Computed values

Compound & Symmetry & Method & Magnetic moment per atom [μB/atom] \\
\hline
potassium lithium plutonium oxide (KLiPuO$_3$) & P2$_1$/m, No. 11 & r2SCAN+U & 0.67 \\
Cr-Ni-Rh compound CrNi$_6$Rh$_2$ & C2/m, No. 12 & r2SCAN meta-GGA & 0.29 \\
potassium plutonium bromide (K$_2$PuBr$_6$) & C2/m, No. 12 & r2SCAN+rVV10 & 0.44 \\
Y-Mg-Fe compound YMg$_{14}$Fe & Amm2, No. 38 & r2SCAN meta-GGA & 0.15 \\